When MnPbTeO6 [P312, #149] is calculated with HLE16 (remark: not the ground state), the magnetization M is 0.3 μ_B/atom.
When a (0001)-oriented Ba3MnN3 surface [P63/m, #176] (5.4 Å thin film) is calculated with r²SCAN (remark: doubtful), the magnetization M is 0.1 μ_B/atom.